DFT results

DFT-PBEsol run on Co (cobalt metal) (Fm-3m), step edge parallel to [011] between (100) terraces, average over 8-fold coordinated Co atoms (neighbors within 2.94 Å) on the stepped (7 -1 1) surface with 8.6 Å wide terraces and unreconstructed single-layer steps finished: z − z_bulk (z along the outward normal of the vicinal surface) = -0.06 angstrom, average change from bulk in the lengths of bonds to neighboring atoms = -1.1 %, occupied d-band center relative to the Fermi level = -2.08 eV, on-site magnetic moment m = 1.81 μB